[PBEsol] YLaO2Te (I4mm): second-order elastic constant C13 = 43.71 GPa, second-order elastic constant C33 = 118.6 GPa, second-order elastic constant C44 = 18.66 GPa, Poisson's ratio (Voigt–Reuss–Hill average) = 0.303, longitudinal wave speed c_L in a polycrystal = 4.460 km/s, transverse wave speed c_T in a polycrystalline solid = 2.370 km/s
[PBEsol] PbGe3Si2N8 (R-3m): second-order elastic constant C13 = 99.05 GPa, second-order elastic constant C33 = 477.1 GPa, second-order elastic constant C44 = 147.1 GPa, Poisson's ratio (Voigt–Reuss–Hill average) = 0.219, longitudinal wave speed c_L in a polycrystal = 7.973 km/s, transverse wave speed c_T in a polycrystalline solid = 4.784 km/s
[PBEsol] Ir6CrTi (P4/mmm): second-order elastic constant C13 = 235.3 GPa, second-order elastic constant C33 = 550.1 GPa, second-order elastic constant C44 = 277.1 GPa, highest spin magnetic moment among all atomic sites = 0.771 Bohr magnetons, Poisson's ratio (Voigt–Reuss–Hill average) = 0.234, longitudinal wave speed c_L in a polycrystal = 5.785 km/s
[PBEsol] AlCaSbO (P63mc): second-order elastic constant C13 = 29.71 GPa, second-order elastic constant C33 = 88.67 GPa, second-order elastic constant C44 = 30.29 GPa, Poisson's ratio (Voigt–Reuss–Hill average) = 0.256, longitudinal wave speed c_L in a polycrystal = 5.015 km/s, transverse wave speed c_T in a polycrystalline solid = 2.872 km/s
[PBEsol] PbFr2Cl4 (I4/mmm): second-order elastic constant C13 = 9.13 GPa, second-order elastic constant C33 = 35.20 GPa, second-order elastic constant C44 = 3.89 GPa, Poisson's ratio (Voigt–Reuss–Hill average) = 0.335, longitudinal wave speed c_L in a polycrystal = 2.396 km/s, transverse wave speed c_T in a polycrystalline solid = 1.192 km/s
[PBEsol] FePd3Mn4 (P4/mmm): second-order elastic constant C13 = 145.1 GPa, second-order elastic constant C33 = 225.2 GPa, second-order elastic constant C44 = 104.9 GPa, highest spin magnetic moment among all atomic sites = 3.889 Bohr magnetons, Poisson's ratio (Voigt–Reuss–Hill average) = 0.305, longitudinal wave speed c_L in a polycrystal = 5.311 km/s
[PBEsol] AgCu2W (P4/mmm): second-order elastic constant C13 = 143.0 GPa, second-order elastic constant C33 = 225.6 GPa, second-order elastic constant C44 = 90.21 GPa, direction-averaged ω_p = 6.061 eV, basal-plane Drude plasma energy ħω_p = 6.803 eV, ħω_p,c = 4.200 eV
[r²SCAN] Ga4P2AsSb (I-4): second-order elastic constant C13 = 50.33 GPa, second-order elastic constant C33 = 117.3 GPa, second-order elastic constant C44 = 61.37 GPa, Poisson's ratio (Voigt–Reuss–Hill average) = 0.227, Vickers hardness (empirical model) = 7.309 GPa, longitudinal wave speed c_L in a polycrystal = 5.291 km/s
[vdW-DF-C09] AuNaF6 (R-3): second-order elastic constant C13 = 21.55 GPa, second-order elastic constant C33 = 82.20 GPa, second-order elastic constant C44 = 18.12 GPa, Poisson's ratio (Voigt–Reuss–Hill average) = 0.283, longitudinal wave speed c_L in a polycrystal = 3.145 km/s, transverse wave speed c_T in a polycrystalline solid = 1.729 km/s
[HSE06] Ti2ZnPb (P4/mmm): second-order elastic constant C13 = 75.29 GPa, second-order elastic constant C33 = 174.4 GPa, second-order elastic constant C44 = 89.50 GPa, Poisson's ratio (Voigt–Reuss–Hill average) = 0.243, longitudinal wave speed c_L in a polycrystal = 4.799 km/s, transverse wave speed c_T in a polycrystalline solid = 2.796 km/s
[HSE06+D3(BJ)] La2SeF2Cl2 (R-3m): second-order elastic constant C13 = 22.11 GPa, second-order elastic constant C33 = 40.33 GPa, second-order elastic constant C44 = 18.62 GPa, Poisson's ratio (Voigt–Reuss–Hill average) = 0.269
[PBEsol] LuCsO2 (R-3m): second-order elastic constant C13 = 35.41 GPa, second-order elastic constant C33 = 174.9 GPa, second-order elastic constant C44 = 30.56 GPa, Poisson's ratio (Voigt–Reuss–Hill average) = 0.261, longitudinal wave speed c_L in a polycrystal = 4.448 km/s, transverse wave speed c_T in a polycrystalline solid = 2.529 km/s
[HISS] PbGa2BaO6 (R-3): second-order elastic constant C13 = 44.68 GPa, second-order elastic constant C33 = 167.6 GPa, second-order elastic constant C44 = 25.35 GPa, Poisson's ratio (Voigt–Reuss–Hill average) = 0.314, longitudinal wave speed c_L in a polycrystal = 5.254 km/s, transverse wave speed c_T in a polycrystalline solid = 2.736 km/s
[PBEsol] ordered Mg0.4Zn0.6Se0.2Te0.8 (R3m): second-order elastic constant C13 = 28.43 GPa, second-order elastic constant C33 = 81.34 GPa, second-order elastic constant C44 = 15.63 GPa, Poisson's ratio (Voigt–Reuss–Hill average) = 0.320, longitudinal wave speed c_L in a polycrystal = 3.834 km/s, transverse wave speed c_T in a polycrystalline solid = 1.973 km/s
[PBEsol] CdK2GeSe4 (I-42m): second-order elastic constant C13 = 9.79 GPa, second-order elastic constant C33 = 71.81 GPa, second-order elastic constant C44 = 8.47 GPa, Poisson's ratio (Voigt–Reuss–Hill average) = 0.279, longitudinal wave speed c_L in a polycrystal = 2.979 km/s, transverse wave speed c_T in a polycrystalline solid = 1.650 km/s
[HSE12s] GaAg2YS4 (I-4): second-order elastic constant C13 = 51.44 GPa, second-order elastic constant C33 = 74.86 GPa, second-order elastic constant C44 = 16.44 GPa, Poisson's ratio (Voigt–Reuss–Hill average) = 0.389, longitudinal wave speed c_L in a polycrystal = 4.147 km/s, transverse wave speed c_T in a polycrystalline solid = 1.765 km/s